Computed values

La₂AuGe, (110)-oriented slab, ~10 Å thick, indexed on the ordered crystal's axes by HSEsol => calculated band-gap energy 0.00 eV